First-principles data

Al/Cu(111) (single adatom, B step, triangular microfacet) was studied in transition-state theory on RPBE with r2SCAN+rVV10's prefactor (remark: the same calculation in r2SCAN+rVV10 missed its lab check on barriers; the adatom is metastable, as it's lower once it enters or rearranges the surface; only a scale, as the barrier is under 3 kT), where its hop frequency per pathway on the terrace at 25 °C equals 6e+11 s⁻¹, its hop frequency per pathway on the terrace at 100 °C equals 8e+11 s⁻¹, its hop frequency per pathway on the terrace at 250 °C equals 1.1e+12 s⁻¹ and its hop frequency per pathway on the terrace at 400 °C equals 1.4e+12 s⁻¹.